Calculated properties

At the transition-state theory on rev-vdW-DF2//r2SCAN+rVV10 level, the reaction O-H* + SiMe3(NHSiMe3) → O-SiMe3* + SiMe3(NH2) (SiMe3(NHSiMe3) = hexamethyldisilazane) on methyl-functionalized amorphous SiO2 (model of SiOCH) with 2.8 Si-CH3/nm² and 1.4 OH/nm² (A = 1.45 nm², P = 10 Pa) (remark: this method missed its lab check on sticking probabilities; one patch of a glass that a learned potential made; the slab may have a lower form) shows a Arrhenius activation energy of the reaction from the adsorbed state (250 °C) of 0.79 eV, a log10 of the rate constant of the reaction from the adsorbed state in s⁻¹ (250 °C) of 4.0, a log10 of the reverse rate constant in s⁻¹ (250 °C) of 1.1 and a log10 of the reaction probability per collision (250 °C) of -6.6.